Simulation summary

CaMg14Hf (space group P4/mmm), V_Mg[0] center (site 2 of 5), 32-atom supercell, elemental reference states by LAK (remark: doubtful: it includes the strain energy of another functional's geometry) → ΔEf 0.96 eV
Bi4SeS3Cl4 (space group Pm) by vdW-DF-C09 → direction-averaged hole mass mh (harmonic mean) 0.646 m₀
Tl2O (space group R-3m) by r2SCAN+rVV10 → calculated largest gap near EF 0.786 eV, calculated HOMO-LUMO gap 0.786 eV
ZrW2MoSe7S (space group Pm) by LDA → DOS within ~0.4 eV of EF 0.315 states/eV per atom
Mn2CoGa (space group F-43m), Ti substituting for Co, 25% Ti by PBEsol+SOC (remark: doubtful) → DOS within ~0.4 eV of EF 1.034 states/eV per atom, total spin magnetic moment of the cell 25.85 μ_B, maximum site-projected spin moment 3.113 μ_B, largest absolute orbital contribution to an atom's magnetic moment 0.062 μ_B
Zn4Al (space group R-3m), (10-11) surface, 9.6 Å film by r2SCAN → average nearest-neighbor distance 2.600 Å, distance between the top and bottom atomic planes of the slab 9.264 Å, shortest nearest-neighbor distance 2.538 Å
AgInP2Se6 (space group P-31c), 2D form, 1 monolayer by r2SCAN+rVV10 (remark: doubtful: it includes the strain energy of another functional's geometry) → ΔEf -0.25 eV/atom
CaYAuGe (space group F-43m) by PBEsol → bulk modulus 72 GPa
MnNi2Ga3(110) (space group P4/mmm), thickness t = 5.8 Å by HSE06 (remark: doubtful: it includes the strain energy of another functional's geometry) → E_surf 1.10 J/m2
Ba2SrSTeSe (space group Pm) by r2SCAN → bulk modulus 39 GPa
CdMnBr4 (space group R-3m), Au_Mn center, 1 of 4 replaced by rev-vdW-DF2 (remark: doubtful: the moment doesn't fit the electron count, so bands are partly filled on this k-mesh) → calculated largest gap near EF 1.125 eV, calculated HOMO-LUMO gap 0.000 eV
LiAgMoO4(100) (space group I-4), thickness t = 5.0 Å by PBEsol → E_surf 0.28 J/m2
HfTiNb6 (space group Cmmm), vanadium replacing Nb (next to 2 Hf, 10 Nb and 2 Ti), 1 of 24 replaced by r2SCAN → ΔE_sub 0.23 eV
wurtzite LiBr(10-10) (space group P63mc), thickness t = 7.2 Å by HSE06 → calculated direct band gap 6.117 eV [measured: bulk LiBr (NaCl structure, Fm-3m): band gap 7.6 eV]
M-YTaO4, Mo_Y center, 1 of 8 replaced by r2SCAN+D3(BJ)-ATM → ΔE_sub 7.42 eV
MoTe2, Al_Mo center in a sheet, 1 of 12 replaced by r2SCAN → IP 5.02 eV
Ta3B4 (space group Immm), Re_Ta center (7-fold site), 1 of 15 replaced by r2SCAN+SOC (remark: doubtful: it includes the strain energy of another functional's geometry) → ΔE_sub 1.70 eV
Mg3Au2Zn4 (space group C2/m) by PET-MAD-S 1.6 (machine-learned potential) → frequency of the lowest Γ-point optical mode (negative values denote imaginary frequencies) 62.20 1/cm
AgSe2O5 (space group P-1) by LDA → calculated largest gap near EF 1.359 eV, calculated HOMO-LUMO gap 0.000 eV
Y2ZrZn3(10-10) (space group P-3m1), thickness t = 12.6 Å by PBEsol → E_surf 1.39 J/m2
VGe2 (space group P6222) by LDA (VWN) → calculated electronic band gap 0.00 eV
Rh2AgZn3 (space group P4/mmm), Ag_Zn[0] center (next to 4 Ag, 4 Rh and 6 Zn), 24-atom supercell, elemental reference states by HSE06 (remark: doubtful: it includes the strain energy of another functional's geometry) → ΔEf 1.42 eV
Ba2SrZn2Ga2 (space group R-3m), V_Sr[0] center, 28-atom supercell, elemental reference states by r2SCAN → ΔEf 3.22 eV
Np4SO3 (space group Pm-3m) by SevenNet-l3i5 (machine-learned potential) → bulk modulus 120 GPa